Simulation summary

## CaTiN2 in #59
r²SCAN results
net magnetization: 0.00 μB/atom

## CsGaSe2 in #15
r²SCAN results
net magnetization: 0.00 μB/atom